Calculated properties

Ba2CaPbTe4 (P2/m); DFT (r2SCAN); E_f: -1.6 eV/atom
SrNiCuSi (P-6m2); hybrid DFT (HSE06) (remark: doubtful: it includes the strain energy of another functional's geometry); E_f: -0.4 eV/atom
ZnBiBr (Cmcm); rVV10; E_f: -0.5 eV/atom
TiPdAs (P-62m); TPSS (remark: doubtful: it includes the strain energy of another functional's geometry); E_f: -0.7 eV/atom
Li2TlSbO4 (I-42m); DFT (r2SCAN); E_f: -1.6 eV/atom
Al2B3P5 (Imm2); DFT (PBEsol); E_f: -0.3 eV/atom
NaBiSe2 (R3m); WC; E_f: -0.7 eV/atom
ZrTaW8 (P-1); hybrid DFT (HSE06); E_f: 0.0 eV/atom
AuGaS2 (Cc); DFT-LDA; E_f: -0.5 eV/atom
LaY3In4O12 (Pm); SevenNet-0 (machine-learned potential); E_f: -2.5 eV/atom
Ga7P2As3Sb2 (R3m); hybrid DFT (HSE06); E_f: -0.4 eV/atom
Sn6SiGe3 (R3m); hybrid DFT (HSE06); E_f: 0.1 eV/atom
CsCuO (Cmcm); DFT (PBEsol); E_f: -1.0 eV/atom
VNbRh6 (P4/mmm); SCAN+rVV10 (remark: doubtful: it includes the strain energy of another functional's geometry); E_f: -0.5 eV/atom
InGa4N3As2 (R3m); vdW-DF2; E_f: 0.0 eV/atom
B5P2AsSb2 (R3m); PET-MAD-S 1.6 (machine-learned potential); E_f: 0.0 eV/atom
LiNaAg2I4 (I-42m); DFT-LDA (remark: doubtful: it includes the strain energy of another functional's geometry); E_f: -0.9 eV/atom
RbNa2P (Fm-3m); DFT (PBEsol); E_f: -0.2 eV/atom
Ag2CdSiTe4 (I-42m); DFT (PBEsol); E_f: -0.1 eV/atom
Hf4ZrRh (P4/mmm); r2SCAN+SOC; E_f: -0.3 eV/atom
HgTa2O6 (Imm2); r2SCAN+rVV10; E_f: -2.5 eV/atom
Sr2PtZn (P4/mmm); DFT (r2SCAN); E_f: -0.5 eV/atom
InGaAl2Sb4 (I-4); PET-MAD-S 1.6 (machine-learned potential); E_f: -0.2 eV/atom
Zr4BN3 (Pm-3m); hybrid DFT (HSE06) (remark: doubtful: it includes the strain energy of another functional's geometry); E_f: -1.6 eV/atom
Sn2PbSi (P-6m2); DFT (PBEsol); E_f: 0.2 eV/atom
Si3P4 (Fd-3m); PBEsol+D3(BJ); E_f: -0.1 eV/atom
Sc2IrAg (P4/mmm); DFT (r2SCAN); E_f: -0.7 eV/atom
Sc3Pd2Ru (P4/mmm); MACE-MPA-0 (machine-learned potential); E_f: -0.8 eV/atom
Li2BaSnO4 (I-42m); MACE-MPA-0 (machine-learned potential); E_f: -2.1 eV/atom
In3AlSbAs3 (Pmm2); DFT-LDA; E_f: -0.2 eV/atom
Hg2Be3S2Te3 (Imm2); BEEF-vdW; E_f: -0.3 eV/atom
Fe5Al3 (Im-3m); MACE-MPA-0 (machine-learned potential); E_f: -0.3 eV/atom